1. Li₂Ba₂Ir₂O₉ (C2, No. 5): r2SCAN formation energy from the elements -1.7 eV per atom
2. Rb₂LiAlF₆ (Fm3̄m, No. 225), compare: structure: PBEsol against the same structure PBEsol energy relative to the lower-energy structure in its trial report 17 meV/atom
3. Mg2Zr7Pt (P4mm): r2SCAN formation energy from the elements -0.2 eV per atom
4. Mn₄CrSe₅ (C222₁, No. 20): r2SCAN calculated energy gap 0.0 eV